First-principles data

Calculations on the 108 O atoms in amorphous indium gallium oxide with an atomic In:Ga ratio of 1:2 (non-defective cell, melt-quench realization 3) with r²SCAN (remark: not checked against measurements; a learned potential made the glass) yield a standard deviation of the initial-state O 1s core-level shift across atoms of 0.41 eV, a minimum initial-state O 1s binding energy shift relative to the mean of -0.81 eV and a highest initial-state O 1s binding energy minus the mean for the same atoms of 1.06 eV.